Simulation summary

Within r²SCAN, Ta2MnFe3 (P63/mmc) is found to have a bulk modulus of 182 GPa.

Within HSE, monoclinic AuBaO2 (C2/m) is found to have a computed least direct gap of 2.98 eV.

monoclinic AsSe2 (C2/m) was studied in r2SCAN+rVV10, where its volume equals 24.9 Å³/atom.

orthorhombic InBiO4 (Cmmm) was studied in HSE, where its volume equals 13.2 Å³/atom.

Within the study of a defect (r2SCAN, along one configuration coordinate), manganese at the niobium position in monoclinic WNb12O33 (C2) is found to have a width of the defect's emission band at half its height, at 300 K of 0.64 eV and a defect's Huang-Rhys factor of 13.0.

a (131)-oriented orthorhombic NiPrGe3 surface (Cmmm) was studied in RPBE, where its adsorption energy of C by RPBE equals 3.31 eV.

Within r2SCAN+rVV10, rhombohedral BiSbTeSe2 (R3m) is found to have a density of 6.83 g/cm³, an energy above competing phases of -3 meV/atom and a cohesive energy of 2.97 eV/atom.

monoclinic Ta2AgTe4 (Pm) was studied in r²SCAN, where its net magnetic moment equals 0.00 μB/atom.

Within HSE, monoclinic In2Ag2TeS3 (C2) is found to have a computed least direct gap of 1.30 eV and a computed band gap with spin-orbit coupling of 1.26 eV.

Mg6Se5S (C2/m) was studied in G0W0 from r2SCAN (with r2SCAN's spin-orbit coupling added), where its computed least direct gap by G0W0 with spin-orbit coupling equals 3.80 eV and its computed excess of the least direct gap over the band gap by G0W0 with spin-orbit coupling equals 0.27 eV.

Within r2SCAN+rVV10, hexagonal MgCsI3 (P63/mmc) is found to have a formation energy of -1.48 eV/atom.

Within a search for surface states (r2SCAN), defect chalcopyrite Ga2ZnSe4 (I-4) (remark: may differ on a face or cut of like energy) is found to have a computed reach of empty surface states into the gap of 0.00 eV, a computed reach of filled surface states into the gap of 0.69 eV and a computed part of the gap that surface states fill of 0.69 eV.

Within r2SCAN+rVV10, the (0001) surface of Sr2CuO2Cl (R-3m) is found to have a surface energy of 0.68 J/m2.

rhombohedral NiHg2TeO6 (R-3) was studied in r²SCAN, where its formation energy equals -0.82 eV/atom.

cubic Zn3MgSe4 (P-43m) was studied in r²SCAN, where its density-of-states mass of the electrons equals 0.15 mₑ, its density-of-states mass of the holes equals 2.40 mₑ, its electrons' least distance to the next band, among the states near their edge equals 1.26 eV, its electron mass in the lightest direction equals 0.16 mₑ, its electron mass in the heaviest direction equals 0.16 mₑ and its distance from the electrons' edge to the other spin's equals 0.00 eV.

tetragonal Al4Pt5Pd4 (I4/m) was studied in r²SCAN, where its formation energy equals -0.79 eV/atom.

The (11-2) surface of Mn2FeGaN (C2/m) was studied in r²SCAN, where its surface energy equals 1.67 J/m2.

Within r2SCAN0, Ca16Zr15VO48 (P-1) (remark: the magnetic order is undecided) is found to have a largest atomic moment of 0.81 μB and a magnetisation of 0.01 T.

The (001) surface of Pr2NiGa12 (P4/nbm) (no spin) was studied in r²SCAN, where its work function equals 4.66 eV.

BeCdGe2P4 (I-4) was studied in r²SCAN, where its electronic permittivity behind the polarons equals 10.39, its static permittivity behind the polarons equals 12.1 and its mean energy of the longitudinal polar phonons equals 46 meV.

MnNb2Te6 (C2/m) was studied in r²SCAN (remark: the magnetic order is undecided), where its net magnetic moment equals 0.00 μB/atom.

The (11-20) surface of CdSe (P63mc) (atoms: as cut) was studied in r2SCAN+rVV10, where its semilocal ionisation energy equals 5.33 eV and its semilocal electron affinity equals 4.29 eV. In experiments on CdSe (wurtzite, P63mc), the ionisation energy is 6.62 eV (photothreshold) and the electron affinity is 4.95 eV (300 K).

tetragonal Cu2EuO4 (I41/a) was studied in r2SCAN, with faces that a learned potential relaxed and DFT didn't, where its formation energy of a 5 nm particle, from slabs that a learned potential relaxed and DFT didn't equals -1.515 eV per atom.

monoclinic Bi4Pb5 (C2/m) was studied in r2SCAN+rVV10, where its volume equals 32.1 Å³/atom.

Within the study of adsorption in HSE06 (starting from r2SCAN's structures), the (131) surface of MgHf5N6 (C2/m) is found to have an adsorption energy of H by HSE06 of -0.64 eV, an adsorption energy of S by HSE06 of -1.91 eV and an adsorption energy of H less that of S by HSE06 of 1.27 eV.

tetragonal Au2Mg4Ca (P42/mnm) was studied in r²SCAN, where its density equals 5.75 g/cm³, its energy above competing phases equals 19 meV/atom, its cohesive energy equals 2.78 eV/atom and its states at Fermi level equals 0.38 per eV per atom.

Within r²SCAN, orthorhombic NiScLu2C4 (Immm) is found to have a net magnetic moment of 0.00 μB/atom.

Within r²SCAN, orthorhombic Rh4Mo3 (Cmcm) is found to have a volume of 14.3 Å³/atom.

Within r²SCAN, the (100) surface of V5GeSi2 (Fmmm) is found to have a surface energy of 2.18 J/m2.

a (001)-oriented orthorhombic SrLaO4 surface (Amm2) (same facet, different termination) was studied in r2SCAN+rVV10 (remark: may be polar), where its surface energy equals 0.73 J/m2.

Within r²SCAN, rhombohedral BeCd4Te5 (R3m) is found to have a density of 5.56 g/cm³, an energy above competing phases of 59 meV/atom and a cohesive energy of 2.43 eV/atom.

Within the study of doping limits (r2SCAN, against HSE06's band edges), hexagonal ThBaN2 (P63/mmc) is found to have a n-type doping limit below the conduction-band bottom of -0.92 eV and a p-type doping limit above the valence-band top of 0.77 eV.